First-principles data

Si2Ge2N4SO (#8), 2:2 superlattice by GW (G0W0@HSE06) -> calculated band gap 6.00 eV
Mg4Ag6InHg (#11), 2:2 superlattice by hybrid DFT (HSE06) -> calculated band gap 0.00 eV
CeSeCl (#129) by PBEsol+U -> calculated band gap 0.00 eV
ordered RbAl0.5Ga0.5S2 (#5), 1:1 superlattice by SCAN -> calculated band gap 3.46 eV
IrGa2 (#12) by vdW-DF-C09 -> calculated band gap 0.00 eV
ZnGa2Se2S2 (#35), 1:1 superlattice by CAM-B3LYP -> calculated band gap 4.87 eV
ordered Na0.5Li0.5BC (#164), 3:3 superlattice by PBE0@PBE -> calculated band gap 2.46 eV
LuScMn2Ru2Si4 (#21) by vdW-DF2 -> calculated band gap 0.00 eV
HfTaCr4 (#216) by hybrid DFT (HSE06) -> calculated band gap 0.00 eV
Pd5Ru (#65) by DFT (r2SCAN) -> calculated band gap 0.00 eV
LiNbO3-type lithium metatantalate by CAM-B3LYP -> calculated band gap 8.49 eV [observed: band gap 4.7 eV]
ZnCrN2 (#186) by hybrid DFT (HSE06) -> calculated band gap 0.75 eV